When Li incorporated on the Ta sublattice in D022 TaAl₃ (1 in every 9 substituted) is calculated with LDA, the electronic DOS in a window of about ±0.4 eV centered on the Fermi energy is 0.219 states/eV per atom.

We ran SevenNet-0 (machine-learned potential) on NaLiTiF₆ [P312, #149] and found that its polycrystalline shear wave velocity is 2.877 km s⁻¹ and its Debye temperature derived from elastic moduli is 416.9 K.

We ran r²SCAN+rVV10 on CaRhGa₃ [I4mm, #107] and found that its electronic DOS in a window of about ±0.2 eV centered on the Fermi energy is 0.473 states/eV per atom.

We ran PBEsol on Ti incorporated on the Np sublattice in Th3P4-type Np₃As₄ (Ti doping level: 8.33%) and found that its unit cell dimension a is 8.305 Å, its mean dopant-site bond length (CN = 8) is 2.775 Å and its volumetric strain based on volume per atom is -1.722 %.

We ran PBEsol on Ge incorporated on the In sublattice (site 2 of 2) in ordered In₀.₅Ga₀.₅Sb [R3m, #160] (1 in every 8 substituted) and found that its energy of substitution is 0.75 eV.

We ran PBEsol on Y₂HfN₃ [I4/mmm, #139] (remark: without LO-TO splitting) and found that its highest Γ-point phonon frequency is 560 cm-1.

When a neutral Cu-on-Mg antisite defect in Mg₂YCu₉ [C2/m, #12] (36 atoms per supercell) is calculated with r2SCAN, the mean radial displacement of the defect's first coordination shell (positive outward) is -0.035 Å and the maximum host-atom displacement is 0.108 Å.

When ordered Hf₀.₇₅Ti₀.₂₅S₁.₂₅Se₀.₇₅ [Cm, #8] is calculated with PET-MAD-S 1.6+D3(BJ) (machine-learned potential), the bulk modulus is 36 GPa.

We ran LDA on MgCuSTe [Cc, #9] and found that its electronic DOS in a window of about ±0.4 eV centered on the Fermi energy is 0.288 states/eV per atom.

When a (110) slab of TiVAl₂ [P4/mmm, #123] (film thickness 7.7 Å) is calculated with r2SCAN, the mean nearest-neighbour distance is 2.662 Å, the film thickness (nucleus to nucleus) is 5.873 Å and the minimum interatomic distance is 2.575 Å.

We ran TPSS on Cd₂HgS₂Te [Imm2, #44] and found that its calculated direct gap E_g,dir is 0.241 eV.

When a neutral Se monovacancy (site 1 of 5) in Pb₇SSe₅Te [Cm, #8] (42-atom supercell, elemental reference states) is calculated with HSE06 (remark: doubtful: it includes the strain energy of another functional's geometry), the formation energy E_f is 2.45 eV.